Calculated properties

compound	symmetry	system	functional	remark	substitution energy E_sub [eV]
MgAl2	I41/amd	In atom occupying an Al lattice site, under +1.5% of biaxial strain in the (001) plane, 1 in 16	WC	doubtful: it includes the strain energy of another functional's geometry	0.29
Si3C	P-4m2	As substituting for Si (next to 2 C), under +1.2% of biaxial strain in the (001) plane, 1 in 24	PBEsol	-	1.11
TiTaC2	R-3m	N substituting for C, 1 in 14	PBEsol	-	-1.50
α-SnO	-	N atom occupying an O lattice site, 1 in 16	LDA	doubtful: it includes the strain energy of another functional's geometry	3.26
NbMoB4	P6/mmm	W substituting for Nb, 1 in 4	r²SCAN	doubtful: it includes the strain energy of another functional's geometry	1.86
In2SbBi	-	Si atom occupying a Bi lattice site (site 2 of 3) in a sheet, 1 in 6	r²SCAN	doubtful: it includes the strain energy of another functional's geometry	1.62
BiSbSe2Te	R3m	I atom occupying a Te lattice site, 1 in 7	rVV10	-	-0.38
Mg3Pb3S5Se	P3m1	Bi atom occupying a Pb lattice site (site 3 of 3), 1 in 12	PET-OMat-S (machine-learned potential)	-	0.78
vacancy-ordered double perovskite Cs2PtBr6	Fm-3m	In substituting for Pt, 1 in 4	r²SCAN	-	-1.25
TlCl	Cmcm	Se atom occupying a Cl lattice site, 1 in 12	SevenNet-0 (machine-learned potential)	-	1.72
ordered In0.5Al0.5N	P3m1	O atom occupying a N lattice site (next to 3 Al and 1 In), 1 in 18	PBEsol	-	-1.51
ordered NiSe0.5S0.5	P3m1	P atom occupying a S lattice site, 1 in 9	r²SCAN	doubtful: it includes the strain energy of another functional's geometry	-0.02
ZrO2	Ccce	N atom occupying an O lattice site, under -3.6% of biaxial strain in the (110) plane, 1 in 16	PBE	-	5.58
Bi3SbSe3Te3	-	Br atom occupying a Se lattice site (next to 3 Bi) in a sheet, 1 in 6	LDA	doubtful: it includes the strain energy of another functional's geometry	-0.37
HfSiC2	R3m	N atom occupying a C lattice site (next to 1 Hf and 3 Si), 1 in 14	LDA	-	-1.90
ordered Si0.5Sn0.5	R3m	As atom occupying a Sn lattice site (next to 4 Sn), 1 in 16	LDA	doubtful: it includes the strain energy of another functional's geometry	-0.10
TiNbO4	Pmma	Zr atom occupying a Ti lattice site, 1 in 4	PBEsol	-	-0.38
GaAlSbBi	R3m	Se atom occupying a Sb lattice site, 1 in 7	MACE-MPA-0+D3(BJ) (machine-learned potential)	-	-0.44
W6Re	P-1	Cr atom occupying a Re lattice site, 1 in 4	SevenNet-0 (machine-learned potential)	-	0.13
fcc Cu	-	Zn on a lattice site, 1 in 27	PBEsol	doubtful	-0.19
ordered MgS0.25Se0.75	R3m	Sb atom occupying a Se lattice site (site 1 of 3), 1 in 12	SevenNet-l3i5 (machine-learned potential)	-	2.42
CdZnSeTe	R3m	In substituting for Zn, 1 in 7	PET-OMat-S (machine-learned potential)	-	0.65
HfTiSe2Te2	P2/m	I substituting for Se, 1 in 8	optB88-vdW	-	0.16
TiAs	P63/mmc	P atom occupying an As lattice site (site 2 of 2), 1 in 16	MACE-MPA-0 (machine-learned potential)	-	-0.29
GaAlN2	P3m1	In substituting for Ga (site 1 of 2), 1 in 8	LDA	doubtful: it includes the strain energy of another functional's geometry	1.91
In5AlAs6	P1	Ge atom occupying an As lattice site (site 4 of 6), 1 in 12	r²SCAN	-	1.55
Ge5Si7	R3	Sn substituting for Ge (site 5 of 5), 1 in 10	LDA	doubtful: it includes the strain energy of another functional's geometry	0.39
ordered Au3Sn0.5Ge0.5	Pmm2	Sb atom occupying a Sn lattice site, 1 in 4	PBE+D3	doubtful: it includes the strain energy of another functional's geometry	0.42
rock salt TiN	-	Cl atom occupying a N lattice site, 1 in 16	r²SCAN	doubtful: it includes the strain energy of another functional's geometry	4.14
AlBP2	C2/m	S substituting for P (next to 1 Al, 2 B and 1 P), 1 in 24	r²SCAN+rVV10	-	0.89
ordered Ge1.5Si1.5N4	Cc	Sb atom occupying a Ge lattice site (site 1 of 3), 1 in 6	LDA	doubtful: it includes the strain energy of another functional's geometry	4.11
Hf2ZrCN2	P3m1	Cl atom occupying a C lattice site, 1 in 4	r²SCAN	doubtful: it includes the strain energy of another functional's geometry	2.81